Calculated properties

At the ωB97M-V//r2SCAN+rVV10 level, the reaction O-H* + Ta(NMe2)5 → O-Ta(NMe2)4* + HNMe2 (first ligand exchange) on (010)-oriented β-Ga2O3 with a hydroxylated surface, 5.8 terminal and 5.8 bridge-bonded OH per nm² (in-plane supercell area 1.37 nm²) (remark: r2SCAN+rVV10 missed its lab check on barriers; other bonds change too; the path ends above the lowest product, and the step's own rise may be far lower) shows an overall energy barrier including desorption (largest rise from any state to a later one) of 0.49 eV.